DFT results

Q: What does MACE-MPA-0 (machine-learned potential) give for CoPt3Cu3Ni in C2 (remark: doubtful: the cell and its end members may not have kept one structure)?
A: The ΔH_mix relative to CoPt3Ni4 (Imm2) and CoPt3Cu4 (Imm2) is -7.813 meV per atom.